Q: What does r2SCAN give for tetragonal Fe2Ge2Y in I4/mmm?
A: The elastic constant C11 is 173 GPa, the elastic constant C12 is 94.0 GPa, the elastic constant C13 is 72.5 GPa, the elastic constant C33 is 194 GPa, the elastic constant C44 is 57.0 GPa and the elastic constant C66 is 83.4 GPa.